Relaxed structures from a DFT study of Pt on C's site in C (Fd-3m)

They can include metastable forms, forms that only their symmetry keeps from distorting, and reference structures, such as a clean host or a free molecule. Many lattices were held, and may come from another functional. Learned potentials proposed many of the starting structures, and made any amorphous part.

A supercell with the defect (215 C and 1 Pt atoms), relaxed in r2SCAN:
216
Lattice="0 0 10.6793 0 -10.6793 0 10.6793 0 0" pbc="T T T"
C 1.945 -4.754 0.166
C 4.119 -6.796 0.332
C 0.442 -10.235 0.442
C 4.005 -10.236 0.445
C 7.566 -10.238 0.446
C 2.225 -8.457 0.444
C 5.808 -8.476 0.447
C 9.338 -8.46 0.441
C 0.419 -6.673 0.426
C 7.568 -6.677 0.445
C 9.333 -4.891 0.437
C 0.397 -3.076 0.43
C 7.568 -3.108 0.446
C 2.221 -1.334 0.441
C 5.785 -1.334 0.449
C 9.333 -1.322 0.443
C 5.806 -4.896 0.454
C 3.995 -3.121 0.455
C 6.686 -9.354 1.336
C 10.223 -9.354 1.333
C 3.115 -9.345 1.335
C 1.305 -7.586 1.338
C 4.925 -7.587 1.331
C 8.455 -7.569 1.335
C 6.688 -5.787 1.343
C 10.221 -5.787 1.327
Pt 3.114 -5.569 1.334
C 1.263 -3.974 1.291
C 8.455 -4 1.335
C 3.115 -2.228 1.335
C 6.696 -2.204 1.342
C 10.213 -2.204 1.327
C 1.334 -0.445 1.333
C 4.896 -0.445 1.337
C 8.454 -0.438 1.335
C 4.966 -3.974 1.378
C 2.225 -10.236 2.224
C 5.788 -10.235 2.227
C 9.343 -10.238 2.224
C 0.422 -8.476 2.223
C 4.006 -8.457 2.225
C 7.572 -8.46 2.228
C 5.811 -6.673 2.243
C 9.341 -6.677 2.224
C 0.425 -4.896 2.215
C 7.576 -4.891 2.232
C 2.235 -3.122 2.214
C 5.833 -3.076 2.24
C 9.342 -3.108 2.223
C 0.445 -1.335 2.221
C 4.009 -1.334 2.229
C 7.576 -1.322 2.227
C 2.111 -6.798 2.339
C 4.284 -4.756 2.503
C 1.333 -9.352 3.117
C 4.897 -9.343 3.117
C 8.458 -9.347 3.117
C 3.111 -7.587 3.144
C 6.689 -7.569 3.122
C 10.226 -7.57 3.117
C 1.303 -5.796 3.146
C 8.46 -5.785 3.119
C 6.707 -3.997 3.138
C 10.231 -4.004 3.112
C 1.339 -2.232 3.11
C 4.908 -2.208 3.128
C 8.461 -2.217 3.118
C 3.117 -0.445 3.116
C 6.68 -0.439 3.119
C 10.237 -0.446 3.114
C 5.002 -5.77 3.221
C 3.159 -3.975 3.186
C 0.446 -10.238 4.004
C 4.008 -10.235 4.008
C 7.568 -10.233 4.007
C 2.227 -8.476 4.028
C 5.789 -8.455 4.009
C 9.344 -8.459 4.007
C 0.422 -6.678 4.028
C 4.024 -6.673 4.03
C 7.579 -6.677 4.016
C 2.235 -4.896 4.025
C 9.345 -4.893 4.008
C 0.449 -3.118 4.001
C 7.581 -3.106 4.014
C 2.229 -1.335 4.005
C 5.793 -1.325 4.013
C 9.35 -1.332 4.004
C 5.864 -4.9 4.083
C 4.02 -3.076 4.052
C 3.116 -9.354 4.906
C 6.678 -9.344 4.898
C 10.236 -9.347 4.894
C 1.332 -7.57 4.903
C 4.902 -7.569 4.908
C 8.459 -7.568 4.898
C 3.123 -5.787 4.908
C 6.718 -5.783 4.938
C 10.225 -5.785 4.904
C 1.337 -4.004 4.898
C 4.918 -3.997 4.926
C 8.463 -4.001 4.901
C 3.123 -2.204 4.916
C 6.681 -2.219 4.901
C 10.238 -2.223 4.891
C 1.336 -0.446 4.892
C 4.899 -0.439 4.9
C 8.457 -0.443 4.896
C 2.226 -10.238 5.786
C 5.787 -10.233 5.788
C 9.345 -10.234 5.784
C 0.443 -8.459 5.785
C 4.009 -8.46 5.791
C 7.567 -8.456 5.786
C 2.226 -6.677 5.788
C 5.797 -6.676 5.798
C 9.341 -6.675 5.788
C 0.442 -4.893 5.784
C 4.013 -4.891 5.796
C 7.584 -4.895 5.804
C 2.227 -3.108 5.787
C 5.794 -3.107 5.8
C 9.347 -3.111 5.782
C 0.446 -1.333 5.779
C 4.007 -1.322 5.796
C 7.568 -1.331 5.787
C 1.333 -9.347 6.671
C 4.897 -9.347 6.678
C 8.454 -9.345 6.675
C 3.115 -7.569 6.675
C 6.678 -7.568 6.679
C 10.231 -7.568 6.67
C 1.33 -5.785 6.669
C 4.899 -5.785 6.68
C 8.454 -5.783 6.675
C 3.115 -4.001 6.675
C 6.681 -4 6.683
C 10.228 -4 6.666
C 1.332 -2.217 6.668
C 4.898 -2.217 6.681
C 8.454 -2.222 6.675
C 3.115 -0.438 6.675
C 6.676 -0.443 6.678
C 10.233 -0.443 6.672
C 9.325 -4.894 7.545
C 0.436 -3.106 7.548
C 0.442 -10.233 7.561
C 4.004 -10.238 7.563
C 7.564 -10.234 7.565
C 2.222 -8.46 7.558
C 5.787 -8.459 7.564
C 9.343 -8.456 7.562
C 0.433 -6.676 7.551
C 4.004 -6.677 7.561
C 7.568 -6.675 7.561
C 2.218 -4.891 7.553
C 5.788 -4.893 7.565
C 4.003 -3.108 7.561
C 7.562 -3.111 7.567
C 2.223 -1.322 7.553
C 5.784 -1.332 7.57
C 9.342 -1.331 7.561
C 3.114 -9.354 8.444
C 1.328 -7.568 8.441
C 4.897 -7.57 8.446
C 3.107 -5.787 8.442
C 6.684 -5.785 8.445
C 10.191 -5.783 8.411
C 1.312 -3.997 8.423
C 8.446 -4 8.448
C 3.108 -2.204 8.433
C 10.228 -2.219 8.448
C 1.33 -0.439 8.449
C 6.673 -9.347 8.456
C 10.231 -9.344 8.451
C 8.45 -7.568 8.451
C 4.892 -4.004 8.451
C 6.671 -2.223 8.458
C 4.894 -0.445 8.457
C 8.452 -0.443 8.453
C 2.223 -10.235 9.341
C 5.784 -10.237 9.345
C 9.341 -10.232 9.342
C 0.441 -8.455 9.34
C 4.003 -8.476 9.321
C 7.565 -8.459 9.342
C 2.207 -6.673 9.318
C 5.808 -6.678 9.321
C 9.331 -6.676 9.332
C 0.366 -4.899 9.265
C 3.995 -4.896 9.324
C 7.564 -4.893 9.341
C 2.21 -3.076 9.296
C 5.781 -3.118 9.348
C 9.329 -3.106 9.335
C 0.437 -1.325 9.336
C 4.001 -1.334 9.344
C 7.559 -1.332 9.345
C 1.228 -5.77 10.128
C 4.897 -9.351 10.233
C 1.333 -9.343 10.232
C 8.451 -9.347 10.232
C 3.119 -7.586 10.205
C 6.683 -7.57 10.232
C 10.221 -7.568 10.227
C 4.927 -5.797 10.203
C 8.449 -5.785 10.23
C 3.071 -3.974 10.163
C 6.678 -4.004 10.237
C 10.203 -3.997 10.211
C 1.321 -2.208 10.221
C 4.89 -2.232 10.239
C 8.448 -2.217 10.231
C 3.113 -0.445 10.234
C 6.672 -0.445 10.235
C 10.229 -0.439 10.23
